DFT results

When Na2Si2O5 (disodium disilicate) (space group P4/mmm, no. 123) is calculated with SevenNet-l3i5 (machine-learned potential) (remark: doubtful: the cell is unstable against strain in DFT), the B0 is 111 GPa. We ran SevenNet-0+D3(BJ) (machine-learned potential) on Zr2BiNaO6 (space group P4/mmm, no. 123) and found that its B0 is 164 GPa. When PdSi (palladium monosilicide) (space group P213, no. 198) is calculated with PET-OMAD-S (machine-learned potential), the B0 is 170 GPa. We ran DFT (LDA) on Al2TeSe (space group R3m, no. 160) and found that its B0 is 29 GPa. When Rh2CuN2Cl2 (space group R3m, no. 160) is calculated with PET-OMAD-S (machine-learned potential), the B0 is 120 GPa. When Sn4Au2NiPd (space group P-3m1, no. 164) is calculated with MACE-MPA-0 (machine-learned potential), the B0 is 85 GPa. When Sn2GeSiO8 (space group C2, no. 5) is calculated with MACE-MPA-0+D3(BJ) (machine-learned potential), the B0 is 11 GPa. When HfSSe (space group P3m1, no. 156) is calculated with PBE+D3(BJ), the B0 is 38 GPa.